First-principles data

a perfect crystal of fcc Cu, pulled normal to (551) at 0 K with the lateral lattice held and no shear, in its smallest cell, which allows no slip by RPBE (remark: not checked against measurements) → ideal tensile strength (the highest normal stress) 16.6 GPa